Simulation summary

monoclinic InGaAlN3 (Cm, #8), (010) surface, 4.9 Å slab; PET-OMat-S (machine-learned potential); surface energy: 1.71 J/m2
trigonal Ge2Sc2Se5 (P-3m1, #164); LDA (remark: doubtful: it includes the strain energy of another functional's geometry); energy of formation: -1.00 eV/atom
CdIn2, (001) film, about 8 Å thick ({111} on the underlying cubic axes), with Al for the outermost In; GGA-PBEsol; work function: 4.33 eV
monoclinic CoAgAs4 (P21/c, #14); GGA-PBEsol; density of states within about 0.4 eV of the Fermi level: 0.455 states/eV per atom
rhombohedral ordered In0.5Al0.5Sb (R3m, #160), neutral vacancy on the aluminum sublattice, 28-site supercell, all Δμ = 0 relative to the elemental phases; GGA-PBE (remark: doubtful: it includes the strain energy of another functional's geometry); defect formation energy: 2.20 eV
TiSi, (010) slab, about 8 Å thick, with tantalum in place of the outermost titanium; LDA; work function: 4.24 eV
trigonal WSTe (P3m1, #156), neutral vacancy on the tellurium sublattice (site 3 of 4), 36-site supercell, all Δμ = 0 relative to the elemental phases; r²SCAN (remark: doubtful: it includes the strain energy of another functional's geometry); defect formation energy: 1.76 eV
Ga2Al2Sb3As (Pm); GGA-PBE; density: 4.645 g/cm³; mean distance to the nearest neighbour: 2.592 Å; lattice constant a: 7.459 Å; lattice constant b: 4.312 Å; lattice constant c: 7.463 Å; β of the conventional cell: 109.3 °